Simulation summary

Q: What does DFT (r2SCAN) give for La$_4$STe$_3$ (No. 166)?
A: The density is 6.31 g/cm³, the energy above competing phases is 16 meV/atom, the cohesive energy is 5.16 eV/atom and the states at Fermi level is 0.56 per eV per atom.

Q: What does DFT (r2SCAN) give for Dy$_2$InTe (No. 123)?
A: The density is 8.68 g/cm³, the energy above competing phases is 239 meV/atom and the states at Fermi level is 0.60 per eV per atom.

Q: What does DFT (r2SCAN) give for O$_{48}$Ru$_{15}$Sr$_{16}$ (No. 2)?
A: The density is 6.31 g/cm³, the energy above competing phases is 12 meV/atom, the cohesive energy is 5.34 eV/atom and the states at Fermi level is 0.18 per eV per atom.

Q: What does DFT (r2SCAN) give for BiSbZn (No. 12)?
A: The density is 7.08 g/cm³, the energy above competing phases is 203 meV/atom, the cohesive energy is 1.95 eV/atom and the states at Fermi level is 0.11 per eV per atom.